Calculated properties

| compound | space group | case | theory | remark | result |
|---|---|---|---|---|---|
| SrMg2Pb2 | I4/mmm, #139 | - | HISS | - | lowest zone-center optical phonon frequency (negative if imaginary) 40.11 1/cm |
| PbZnSeTe | Cc, #9 | - | r²SCAN | doubtful: this method may have relaxed the cell to another structure than the given one | lowest zone-center optical phonon frequency (negative if imaginary) 28.46 1/cm; ε∞ (isotropic average) 10.00 |
| FeSi-type PtAl | - | - | r²SCAN | - | lowest zone-center optical phonon frequency (negative if imaginary) 98.22 1/cm |
| Hf2TiN2 | R-3m, #166 | shear strain of +1.12% between the [0001] and [1-100] directions | PET-OMAD-S (machine-learned potential) | - | lowest zone-center optical phonon frequency (negative if imaginary) 89.74 1/cm |
| Cd2Hg2ZnS5 | R3m | - | r²SCAN | - | lowest zone-center optical phonon frequency (negative if imaginary) 18.99 1/cm; lattice thermal conductivity (κxx + κyy + κzz)/3 at room temperature 1.129 W/m-K; in-plane (⊥ c) lattice thermal conductivity at room temperature 1.386 W/m-K; average lattice thermal conductivity of the isotopically pure crystal at room temperature 1.140 W/m-K |
| CsRbV2N4 | F-43m, #216 | uniaxially strained by -1% along [110] | HSE | - | lowest zone-center optical phonon frequency (negative if imaginary) 73.88 1/cm |
| BaLi2Te2 | I4/mmm, #139 | - | GGA-PBEsol | - | lowest zone-center optical phonon frequency (negative if imaginary) 63.09 1/cm |
| Zr3MnO | Pm-3m, #221 | - | r²SCAN | - | lowest zone-center optical phonon frequency (negative if imaginary) 144.2 1/cm |